DFT results

| formula | space group | functional | result |
|---|---|---|---|
| RaSi₆N₈ | Imm2, No. 44 | r²SCAN | closest Si–N contact distance 1.66 Å; closest Ra–N contact distance 2.84 Å |
| Fe3NiAs4 | Pm | r²SCAN | 46 component of the elastic stiffness tensor in Voigt notation -3.2 GPa |
| V₂CaCs₂O₇ | P2₁/c, No. 14 | r²SCAN | ΔE_hull 0.0 meV/atom; atomisation energy per atom 5.47 eV/atom; theoretical density 3.90 g cm⁻³ |
| ordered YTe₀.₇₅S₀.₂₅ | R-3m, No. 166 | r2SCAN+rVV10 | Drude plasma energy ħΩ_p 2.69 eV; Fermi-surface rms average of vF 4.36 ×10⁵ m/s; ρ·λ 32.2 ×10⁻¹⁶ Ω m²; minimum plasma frequency 2.01 eV; Drude plasma energy (maximum over directions) 2.98 eV; ρλ product along the best axis 27.5 ×10⁻¹⁶ Ω m² |